DFT results

[r2SCAN+U] MnNa4OF4 (P3m1): density = 3.18 g/cm³, energy above competing phases = 26 meV/atom